Simulation summary

DFT-r2SCAN run on CoNi₂Ga (space group P4/mmm), uniaxially strained by -3% along [001], zero transverse strain finished: density of states N(E) averaged over approximately E_F ± 0.2 eV = 0.581 states/eV per atom, average electron speed at the Fermi level = 2.915 10⁵ m/s, spin polarization near the Fermi level = -64.18 %, largest single-site spin moment (m_max) = 1.771 μB, strain-induced change in total energy = 8.909 meV/atom, uniaxial normal stress (compression negative) = -8.573 GPa